Ta(NMe2)5 adsorbed on bare Ti(0001), coverage 0.84 per nm², intact by vdW-DF2 (remark: partly dissociated, with a bond stretched by over 18%; at best metastable, as a reacted form is lower in r2SCAN+rVV10) -> shortest Ta_ads–Ti_surf bond distance 3.10 Å